First-principles data

HISS run on GeNiP3 (Cc), (010) facet, 10.6-Å-thick slab finished: density of states within about 0.2 eV of the Fermi level = 0.159 states/eV per atom
GGA-PBEsol run on Fe4Mn (I4/mmm), (001) facet, 21.0-Å-thick slab finished: density of states within about 0.2 eV of the Fermi level = 1.222 states/eV per atom, spin polarisation near the Fermi level = 24.19 %, largest spin moment on one atom = 2.865 μB
r²SCAN run on AgSeY2 (Cmcm) finished: density of states within about 0.2 eV of the Fermi level = 0.504 states/eV per atom
r²SCAN+SOC run on Hf2RuZn (P4/mmm) finished: density of states within about 0.2 eV of the Fermi level = 0.322 states/eV per atom
GGA-PBEsol run on Fe13Si2 (C2/m), (001) facet, 14.0-Å-thick slab finished: density of states within about 0.2 eV of the Fermi level = 0.907 states/eV per atom, spin polarisation near the Fermi level = -18.59 %, largest spin moment on one atom = 2.818 μB
AM05 run on La2AgSi, (010) film, about 9 Å thick (on the ordered crystal's own axes), with Au for the outermost Ag finished: density of states within about 0.2 eV of the Fermi level = 1.010 states/eV per atom
GGA-PBEsol run on Pu2Rh9Ta (P-3m1), (0001) facet, 6.8-Å-thick slab finished: density of states within about 0.2 eV of the Fermi level = 2.817 states/eV per atom
HISS run on Cs2F5NbORb (I4mm), (100) facet, 13.3-Å-thick slab (remark: doubtful: the average over energy may be far from the value at the Fermi level itself, and can even change the other way) finished: density of states within about 0.2 eV of the Fermi level = 0.572 states/eV per atom
rev-vdW-DF2 run on Al2CuIr (Cmme), (110) facet, 4.3-Å-thick slab finished: density of states within about 0.2 eV of the Fermi level = 0.571 states/eV per atom
HSE run on Al3Ti2 (I4/mmm) finished: density of states within about 0.2 eV of the Fermi level = 0.673 states/eV per atom
r²SCAN+D4 run on AgBrCl (P21/m), two-dimensional crystal, 2L finished: density of states within about 0.2 eV of the Fermi level = 0.698 states/eV per atom
GGA-PBEsol run on In4ScY3, thin (110)-oriented layer, ≈10-Å-thick layer finished: density of states within about 0.2 eV of the Fermi level = 0.842 states/eV per atom
r²SCAN run on IrSnU (P-62m), (10-10) facet, 6.3-Å-thick slab finished: density of states within about 0.2 eV of the Fermi level = 0.836 states/eV per atom, spin polarisation near the Fermi level = 64.78 %, largest spin moment on one atom = 2.567 μB
HSE run on Cu2Sb3 (R-3c), (11-20) facet, 14.0-Å-thick slab (remark: doubtful) finished: density of states within about 0.2 eV of the Fermi level = 0.292 states/eV per atom
AM05 run on CuLaNiSi2 (I-4m2) finished: density of states within about 0.2 eV of the Fermi level = 0.446 states/eV per atom
GGA-PBEsol run on Cu4Ni4Rh (I4/mmm), (001) facet, 5.3-Å-thick slab finished: density of states within about 0.2 eV of the Fermi level = 1.355 states/eV per atom, spin polarisation near the Fermi level = -56.37 %, largest spin moment on one atom = 0.728 μB